Simulation summary

| formula | system | method | remark | areal density of N-N bonds [per nm²] | shortest length of N-N bonds [Å] | mean length of N-N bonds [Å] | areal density of O-N bonds [per nm²] | shortest length of O-N bonds [Å] | mean length of O-N bonds [Å] |
|---|---|---|---|---|---|---|---|---|---|
| a shorted capacitor of polar (Pca21) Hf0.5Zr0.5O2 (001) between O-ended RuO2(100) electrodes | 8 cation planes thick, ordered alloy, rutile RuO2 strained to fit the film, abrupt single-domain model, polarization counted from cubic fluorite, with 1/2 N added for each outermost cation at its top interface, polarized away from the top interface, at the interface that the polarization points away from | r²SCAN+rVV10 | not checked against measurements; the film reconstructed here | 1.3 | 1.13 | 1.13 | 1.3 | 1.23 | 1.23 |